Calculated properties

| Compound | Space group | Theory | net magnetic moment excluding Er 4f moments [μB per formula unit] |
|---|---|---|---|
| GdErO2Br2 | P4mm | r2SCAN+rVV10 | 0.00 |